Computed values

hydroxylated monoclinic HfO₂(1̄11) surface with terminal and bridging OH densities of 2.3 and 2.3 nm⁻², respectively, reaction O-Si(OEt)3* + H2O → O-Si(OH)(OEt)2* + EtOH (co-reactant's ligand exchange; following O-H* + Si(OEt)4 → O-Si(OEt)3* + EtOH; the grafted Si is bonded to two O of the surface), surface cell area 1.31 nm² | r2SCAN+rVV10 (remark: this method missed its lab check on barriers; a higher saddle may lie on the way; other bonds change too; the barrier may be largely the molecule's release from another site) | reverse barrier height with respect to the products in their adsorbed state: 0.47 eV
H/Si(100)-(2×1) with H-Si-Si-H dimers, etch step (*Si)2(*SiH)SiBr + Br2(g) → (*Si)2SiBr2 + *SiHBr (Br2 breaking the Si-Si dimer bond), 1.18 nm² supercell | RPBE//r2SCAN+rVV10 (remark: r2SCAN+rVV10 missed its lab check on barriers; a lower path may exist; for an etchant aimed at that atom, though a free one may go elsewhere; the molecule's second half may instead land elsewhere or escape) | reverse barrier height: 1.85 eV
Ge•(Si₂Ge) dangling bond near the relaxed Si₀.₇₅Ge₀.₂₅(001)/SiO₂ boundary, 0.9 Å into the Si0.75Ge0.25 from interface 1, total charge 0, reaction: Ge• + HF → Ge-F + H | HISS (remark: one path at one site in one model; the released atom ends up bonded, not free; the products have a lower arrangement; not checked against measurements) | reverse reaction barrier: 0.98 eV | energy of the final state relative to the initial state: 0.58 eV
near-interface Ge dangling bond with three Ge back-bonds at Al₂O₃/Ge(001), 0.7 Å into the Ge from interface 1, the upper (001) face of Ge against Al2O3, total charge 0, reaction: among the atoms of Ge• + HCl, a step that breaks Ge-Ge, O-H and O-Al and forms Ge-H and Ge-Cl | RPBE (remark: one path at one site in one model; a more direct path may be much lower; not checked against measurements) | reverse reaction barrier: 0.37 eV
Ge(111), with one Br on each top Ge atom, etch step (*Ge)2GeBr2 + HF(g) → (*Ge)GeBr2F + *GeH (HF breaking the Ge-Ge back bond; once the site has reacted with 1 Br2), 1.25 nm² cell | r2SCAN+rVV10 (remark: this method missed its lab check on barriers; a barrierless path may exist; a higher saddle may lie on the way; an adsorbed atom starts beneath the surface; includes the strain of a crowded layer; its electronic state is in doubt; other bonds change too; the path was followed in a higher electronic state; the saddle covers only a later part of the step; the saddle covers only part of the step) | activation energy of the reverse reaction: 0.57 eV
(100) surface of Si₀.₅Ge₀.₅ in the 2×1 reconstruction with one H at each end of every dimer, etch step (*Ge)2(*GeH)SiF + HF(g) + H2O(g) → (*Ge)(*GeH)SiF2 + *GeH + H2O(g) (HF breaking the Si-Ge back bond, with H2O as the proton's relay), at the silicon atom that originally has one 1.61 Å Si-F bond and 2.38, 2.39 and 2.45 Å Si-Ge bonds, losing the 2.39 Å bond, 1.22 nm² per cell | rev-vdW-DF2//r2SCAN+rVV10 (remark: r2SCAN+rVV10 missed its lab check on barriers; a higher saddle may lie on the way; one random arrangement of the alloy; the saddle covers only a later part of the step; the saddle covers only part of the step) | energy barrier for the back reaction from the adsorbed product complex: 1.14 eV
near-interface Ge dangling bond with three Ge back-bonds at HfO₂/Ge(001), 0.6 Å into the Ge from interface 1, the upper (001) face of Ge against HfO2, total charge +1, reaction: Ge-H → bare Ge + H in a nearby bond | r2SCAN meta-GGA (remark: one path at one site in one model; a route with other bond changes is lower; an end point may not be fully relaxed; the climb out of an intermediate well exceeds this barrier; more than one step, with one saddle converged; not checked against measurements) | reverse reaction barrier: 0.47 eV
near-interface Ga dangling bond backed by three N, SiO₂ on the polar faces of GaN, 0.7 Å into the GaN from interface 1, the Ga face, (0001), of GaN against SiO2, total charge 0, reaction: among the atoms of Ga-H + HF, a step that breaks Ga-H and F-H and forms Ga-F, Ga-H and H-H | r2SCAN meta-GGA (remark: one path at one site in one model; a more direct path may be much lower; an end point may not be fully relaxed; the path dips below its end; not checked against measurements) | reverse reaction barrier: 0.10 eV
hydroxylated α-Al₂O₃(0001) surface with 15.3 nm⁻² of bridging OH, reaction O-H* + Al2Cl6 → O-Al2Cl5* + HCl (first ligand exchange), 1.37 nm² surface cell | rev-vdW-DF2//r2SCAN+rVV10 (remark: r2SCAN+rVV10 missed its lab check on barriers; a barrierless path may exist; a higher saddle may lie on the way; other bonds change too) | back-reaction barrier from the surface-bound products: 0.60 eV
NH₂/NH₃-terminated GaN(0001) (3:1 ratio, one ligand on every top Ga), etch step *Ga + *NH2 + HI(g) → *Ga-I + NH3(g) (HI turning NH2 into NH3), surface unit cell of 1.05 nm² | HSE06-D3(BJ)//r2SCAN+rVV10 (remark: not checked against measurements; a higher saddle may lie on the way; the polar slab has an unscreened field; the saddle covers only a later part of the step; the saddle covers only part of the step; the saddle may be that of another motion) | energy barrier of the back reaction from the adsorbed products: 0.89 eV
silicon dangling-bond defect with one germanium, one oxygen and one silicon neighbor close to the interface of SiO₂ on Si₀.₅Ge₀.₅(001) strained to the silicon lattice constant, 0.7 Å into the Si0.5Ge0.5 from interface 2, total charge 0, reaction: Si-H + HF → Si-F + H2 | HISS (remark: one path at one site in one model; the products have a lower arrangement; not checked against measurements) | reverse reaction barrier: 1.79 eV | energy of the final state relative to the initial state: -0.37 eV
InAs (110) surface, no adsorbates, etch step *InCl2 + Cl2(g) → *InCl2-Cl + Cl (on 1 As) (Cl2 splitting its Cl-Cl bond; once the site has reacted with 2 Cl2), surface unit cell of 1.57 nm² | HSE06-D3(BJ)//r2SCAN+rVV10 (remark: not checked against measurements; a higher saddle may lie on the way; a lower path may exist; other bonds change too; the product isn't quite the equation's; the saddle covers only a later part of the step; the saddle covers only part of the step; the saddle may be that of another motion) | activation energy of the reverse reaction: 1.76 eV
near-interface Si dangling bond with three Si back-bonds at HfO₂/Si(001), 0.7 Å into the Si from interface 2, the lower (001) face of Si against HfO2, total charge 0, reaction: Si• + HF → Si-F + H | HSE06 hybrid DFT (remark: one path at one site in one model; the released atom ends up bonded, not free; more than one step, with one saddle converged; a carrier stays in the bands, so the reacting atoms have another charge; not checked against measurements) | reverse reaction barrier: 1.10 eV
beta-Si₃N₄ (0001) surface bearing 6.0 NH₂ and 6.0 NH per nm², etch step (*N)SiF3 + HF(g) + HF(g) → *NH + HF(g) + SiF4(g) (HF breaking the last Si-N back bond, with a second HF as the proton's relay; once the site has reacted with 2 HF; the site also has a dative bond), surface unit cell of 1.50 nm² | HSE06-D3(BJ)//r2SCAN+rVV10 (remark: r2SCAN+rVV10 missed its lab check on barriers; a higher saddle may lie on the way; a lower path may exist; the reference surface relaxed to a lower form; the saddle covers only a later part of the step; the saddle covers only part of the step) | energy barrier of the back reaction from the adsorbed products: 2.47 eV
clean r-TiO₂(110), reaction AlMe3 → AlMe2* + Me* (dissociative adsorption), surface cell area 1.15 nm² | r2SCAN+rVV10 (remark: this method missed its lab check on barriers; a barrierless path may exist; other bonds change too; sensitive to the slab's thickness) | activation energy of the reverse reaction: 0.35 eV
bare (101̄0)-oriented AlN substrate, etch step *AlCl + Cl2(g) → *AlCl-Cl + Cl (on 1 Al), where Cl is shared with Al (Cl2 splitting its Cl-Cl bond; once the site has reacted with 1 Cl2), 0.93 nm² supercell | HSE06-D3(BJ)//r2SCAN+rVV10 (remark: not checked against measurements; a higher saddle may lie on the way; a lower path may exist; a spin crossing wasn't calculated; its electronic state is in doubt; the product is barely a minimum; the saddle covers only a later part of the step; the saddle covers only part of the step) | reverse barrier height: 0.02 eV
(0001) surface of InN, hydrogen-terminated away from the reaction site, reaction OH* + H* → H2O(g) (recombinative desorption) at two neighbouring top atoms (In-OH and In-H), θ_H = 0.75 ML, cell area 1.30 nm² | r2SCAN+rVV10 (remark: this method missed its lab check on barriers; a structure isn't fully relaxed; its electronic state is in doubt; the surface rearranged as it relaxed) | reverse barrier height with respect to the products in their adsorbed state: 0.83 eV
α-cristobalite SiO₂(101) surface with 4.9 single silanol groups/nm², reaction O-H* + BCl3 + NH3 → O-BCl2* + NH3·HCl (first ligand exchange), 1.63 nm² surface cell | r2SCAN+rVV10 (remark: this method missed its lab check on barriers; a higher saddle may lie on the way; the saddle covers only a later part of the step; the saddle covers only part of the step) | back-reaction barrier from the surface-bound products: 0.01 eV
regular As-As bond near the Al₂O₃/As-terminated In₀.₅Ga₀.₅As(001) interface, 1.2 Å into the In0.5Ga0.5As from interface 1, the upper As-terminated (001) face of In0.5Ga0.5As against Al2O3, total charge 0, reaction: among the atoms of As-As + NH3, a step that breaks As-Al, O-Al and N-H and forms As-H | HISS (remark: one path at one site in one model; a more direct path may be much lower; the products have a lower arrangement; not checked against measurements) | reverse reaction barrier: 1.10 eV
Rh(111) with 1.0 F per nm² on its terrace, etch step *RhF3 + *F → RhF4(g) (the Rh is an adatom, and takes F from the terrace), 0.99 nm² cell | RPBE//r2SCAN+rVV10 (remark: not checked against measurements; a higher saddle may lie on the way; its electronic state is in doubt; r2SCAN+rVV10's magnetism here may be an artefact) | energy barrier of the back reaction from the adsorbed products: 0.29 eV
silicon dangling bond back-bonded to three oxygen atoms near the interface of SiO₂ with Si(001), 3.1 Å into the amorphous SiO2 from interface 1, total charge 0, reaction: Si• + H2O → Si-OH + H | r2SCAN meta-GGA (remark: one path at one site in one model; the bonds that change differ from those named; the released atom ends up bonded, not free; not checked against measurements) | reverse reaction barrier: 1.57 eV
otherwise clean GaP(110), reaction H* + H* → H2(g) (recombinative desorption) at two top atoms that face each other across a trough (Ga-H and P-H), 1.25 nm² surface cell | HSE06-D3(BJ)//r2SCAN+rVV10 (remark: r2SCAN+rVV10 missed its lab check on barriers; a state may be no true minimum) | back-reaction barrier from the surface-bound products: 0.83 eV
O vacancy near the interface of SiO₂ with the polar basal-plane faces of 4H-SiC, model 4, 3.3 Å into the amorphous SiO2 from interface 1, the Si face, (0001), of 4H-SiC against SiO2, total charge 0, reaction: Si-Si + a free H atom → Si• + H-Si, or a bridge of H | LC-ωPBE (remark: one path at one site in one model; may include a change elsewhere in the stack; not checked against measurements) | reverse reaction barrier: 2.47 eV
bare MgO(100), ligand transfer O* + SiF4 → O-SiF3* + F*, which hands F to a top Mg atom (originally bonded to 5 O), 1.41 nm² cell | RPBE//r2SCAN+rVV10 (remark: not checked against measurements; a higher saddle may lie on the way; a lower path may exist; includes a rearrangement of the surface; the saddle covers only a later part of the step; the saddle covers only part of the step; the saddle may be that of another motion) | activation energy of the reverse reaction: -0.05 eV
Al2=O• dangling bond near the a-Al₂O₃/1L MoS₂ interface, 1.6 Å into the amorphous Al2O3 from interface 1, total charge 0, reaction: O-H + H′2 → O-H′ + HH′ | r2SCAN+rVV10 (remark: one path at one site in one model; an end point may not be fully relaxed; more than one step, with one saddle converged; not checked against measurements) | reverse reaction barrier: 1.52 eV
hydroxylated bixbyite Y2O3(111), with 3.1 bridging OH per nm², reaction O-H* + O-Y(MeCp)2* → (O)2Y(MeCp)* + MeCpH (later ligand exchange; following O-H* + Y(MeCp)3 → O-Y(MeCp)2* + MeCpH; the grafted Y is bonded to one O and one OH of the surface), 1.94 nm² cell | RPBE//r2SCAN+rVV10 (remark: r2SCAN+rVV10 missed its lab check on barriers) | back-reaction barrier from the surface-bound products: 0.31 eV
sphalerite-type ZnS(110), clean surface, etch step HF(g) → F (on 1 Zn) + H (on 1 S), with the surface's Zn-S parted (HF splitting its H-F bond, starting over Zn and S), surface unit cell of 1.22 nm² | ωB97M-V//r2SCAN+rVV10 (remark: not checked against measurements; the product is barely a minimum) | activation energy of the reverse reaction: 0.03 eV
an O vacancy near the interface of GeO2 on Ge(001), 2.1 Å into the amorphous GeO2 from interface 1, total charge +1, reaction: Ge-H-Ge → Ge-Ge + H on a nearby anion | r2SCAN meta-GGA (remark: one path at one site in one model; the products have a lower arrangement; not checked against measurements) | reverse reaction barrier: 2.40 eV | energy of the final state relative to the initial state: -1.09 eV
clean (110) face of InP, reaction CBr4(g) → CBr3* + Br* (dissociative adsorption; CBr3 goes to the P atom and Br to the In atom) at two top atoms that face each other across a trough (bare In and bare P), surface cell area 1.47 nm² | rev-vdW-DF2//r2SCAN+rVV10 (remark: r2SCAN+rVV10 missed its lab check on barriers; its electronic state is in doubt; other bonds change too) | activation energy of the reverse reaction: 1.70 eV